Simulation summary

Compound, Case, Functional, Remark, Result
I-precovered Mo(321) (6.3 I per nm²) with adsorbed Si2H6, slab cell with a surface area of 1.11 nm², rev-vdW-DF2, "the layer rearranges into a higher form than its reference, and a lower one may exist; an adsorbate has partly split; an adsorbed state may be short-lived; it may split as it lands", nearest surface Mo distance from adsorbate Si 2.43 Å; nearest surface Mo distance from adsorbate H 1.80 Å; longest Si–H bond in the adsorbed species 1.90 Å; intramolecular Si–Si bond length of the adsorbed species 2.88 Å
adsorbed SiH2CH3 on the silicon-terminated (110) surface of Mo3Si already bearing 7.4 CH3 per square nanometer, slab cell with a surface area of 1.35 nm², rev-vdW-DF2, the layer has a lower arrangement that the search missed, nearest surface Mo distance from adsorbate Si 2.40 Å; shortest Si_ads–Si_surf distance 2.57 Å; nearest surface Mo distance from adsorbate H 1.76 Å; C–H bond distance in the adsorbate 1.10 Å; C–Si bond distance in the adsorbate 1.88 Å; longest Si–H bond in the adsorbed species 1.85 Å